Calculated properties

compound & case & method & remark & Rh-C separation at the saddle point for the dissociating bond [Å] & imaginary frequency of the transition state (magnitude, rigid slab) [cm^-1] & q$_{Bader}$(ads) at the TS [e] & ZPE correction to the forward barrier [eV] \\
\hline
reaction Rh(CH2CHCHCH2)(Cp)* → Rh(CH2CHCHCH2)* + (Cp)* on Rh(211) precovered with 7.3 CO per nm² & cell cross-section 1.78 nm^2 & rev-vdW-DF2 & DFT didn't follow the whole path & 3.03 & 69 & 0.28 & -0.10 \\